Computed values

crystal & theory & calculated lowest direct bandgap [eV] \\
\hline
zincblende MgS & DFT-HSE06 & 4.57 \\